First-principles data

Q: What does r²SCAN give for CsRbClI (P4mm)?
A: The calculated largest spacing between adjacent energy levels near the Fermi level is 4.692 eV and the calculated energy separation between the highest filled and lowest empty states is 4.692 eV.

Task: estimate the PBEsol+D3(BJ) result for a sheet of In4Te2SeS (Pm) (1 layer) (remark: doubtful).
Answer: E_vac − E_CBM 4.26 eV